Compound, Space group, Functional, Incompressibility [GPa]
Ni3InSnS2, R-3m, r²SCAN, 81
YbAl2Se4, Cccm, r²SCAN+rVV10, 42
tetragonal Ti9Hf3K4N16, #99, r²SCAN, 174
cubic Pb3Ca, #221, r²SCAN, 42